Simulation summary

- Ta₂O₅ in non-crystalline form, reaction Ta-O + HCl → Ta-Cl + H-O of one molecule with one Ta-O bond, for one 1.89 Å Ta–O bond chosen for its low-energy transition state, attacked Ta coordinated by 5 O, leaving O by 2 Ta, Ta–O–Ta angle 160°: rev-vdW-DF2 on r²SCAN+rVV10 geometries (remark: not checked against measurements; a learned potential made the glass; the search is unsure in glasses with a metal) energy of the pre-reaction complex relative to the gas-phase molecule and the bare glass 0.19 eV
- aminated monoclinic HfO₂(001) with 3.8 bridging NH₂ and 3.8 bridging OH per nm², band of the bend of NH bonded to two Hf and Mo (the higher in wavenumber of 2 such; one mode per cell) at the reacting site after the step N-H* + MoO2Cl2 → N-MoO2Cl* + HCl, slab model with a cell area of 1.1 nm²: rev-vdW-DF2 (remark: not checked against measurements; the product may have lower forms) per-cell infrared absorption intensity for light polarized normal to the surface 0.7 km/mol
- clean InAs(001)-β2(2×4), reaction Ga(CH3)3(g) → Ga(CH3)2* + CH3* (dissociative adsorption; Ga(CH3)2 goes to the As atom and CH3 to the In atom) at a threefold atom at the trench's edge and the dimer atom that it bears (bare In and bare As), 2.96 nm² cell: r²SCAN+rVV10 length of the newly formed Ga-As bond in the product 2.48 Å, length of the newly formed C-In bond in the product 2.17 Å
- Ru₂Al₃ [I4/mmm], gallium incorporated on the ruthenium sublattice, element-rich limits at μi = μi(pure element) or where a vacancy formation energy reaches zero, other compounds neglected: optB86b-vdW on r²SCAN geometries (remark: not checked against measurements) defect formation energy of dissolved Ga, Ru-rich chemical potentials, bulk Ga reference 1.75 eV, defect formation energy of dissolved Ga, Al-rich chemical potentials, bulk Ga reference 0.08 eV
- gas-phase dissociation SiF3(iPr-amd)⁺ → SiF2(iPr-amd)⁺ + F, iPr-amd: N,N'-diisopropylacetamidinato: ωB97M-V//ωB97X-D3(BJ) (remark: not checked against measurements) dissociation energy at 0 K 3.17 eV
- diamond-cubic Ge, carbon-sulfur pair (C_Ge–S_Ge), exp. lattice, q = +1, C3v: PBEsol average C–Ge bond length (3 bonds of the defect C, 64-site supercell, single k-point) 1.961 Å, average S–Ge bond length (3 bonds of the defect S, 64-site supercell, single k-point) 2.407 Å
- gas-phase ligand-exchange reaction SiHCl(CH₃)₂ + BH₃ → SiH₂ClCH₃ + BH₂CH₃: transition-state theory with Eckart tunneling on ωB97M-V//ωB97X-D3(BJ) (remark: not checked against measurements) log10 of the high-pressure-limit rate constant (cm³ molecule⁻¹ s⁻¹) at 100 °C -22.0, log10 of the high-pressure-limit rate constant (cm³ molecule⁻¹ s⁻¹) at 200 °C -20.4, log10 of the high-pressure-limit rate constant (cm³ molecule⁻¹ s⁻¹) at 300 °C -19.3, log10 of the high-pressure-limit rate constant (cm³ molecule⁻¹ s⁻¹) at 400 °C -18.5
- monoclinic Ga₂O₃, iron-hafnium pair (Fe_Ga–Hf_Ga), charge +1, spin 5/2, on the Ga site with 6 O at a mean 2.00 Å and the Ga site with 6 O at a mean 2.00 Å, about C1 symmetry, nucleus: Ga with 4 O at 1.83 to 1.86 Å, 3.29 Å from the atom with the most spin: r²SCAN on HSE06 geometries (remark: the isotropic part lacks core polarization; in a test radical the isotropic part was over 25% off the all-electron value) Fermi contact term for ⁶⁹Ga 6.77 MHz, dipolar hyperfine coupling T(⁶⁹Ga) (A∥ = A_iso + 2T) 0.88 MHz
- InP [F-43m], interstitial O at the P core of the 30° Shockley partial, Burgers vector 1/6⟨112⟩, line along ⟨110⟩, glide plane (111), core structure: glide set, with its core atoms paired along the line, one defect per 16.7 Å of line: r2SCAN (remark: not checked against measurements) ε(0/-2) − E_VBM,bulk at the core 0.79 eV
- Si2H6 adsorbed on Si-terminated NiSi2(111) precovered with 15.6 Si per nm², 1.15 nm² cell: rev-vdW-DF2 net charge of the adsorbed species by Bader analysis -0.05 e, ΔΦ_ads -0.08 eV, highest harmonic wavenumber of the adsorbate 2143 cm^-1
- In vacancy near the In-terminated InAs(001)/HfO₂ interface, in the InAs slab, 1.0 Å away from its lower cation-terminated (001) boundary with HfO₂ (interface no. 2), bonded neighbours 2 As and 2 O: HSE06 (remark: one site in one model; one charge is only metastable; the defect moves or rebonds away from this site; this method missed its lab check) 0/-1 CTL referenced to the VBM of amorphous HfO₂ 2.84 eV, EC − Et (0/-1, a-HfO₂) 2.72 eV
- bare AlN(10-10), surface Al atom (bonded to 3 N, and to Cl of the adsorbate; 0.1 Å below the adsorbate-free surface's top heavy atom; one of 3 alike) beside reacted Si2Cl6 (split into Cl4Si2 (on Al and N) and 2 × Cl (on Al)), coverage 1.08 per nm²: HSE06 ΔSCF on r²SCAN+rVV10 geometries (remark: its lab check passed, but had no case like this; its calibration, in a metal, may not carry over; other products may be lower) EB(Al 2p3/2) (adsorbate-free surface E_vac = 0, calibrated to one experimental line) 78.01 eV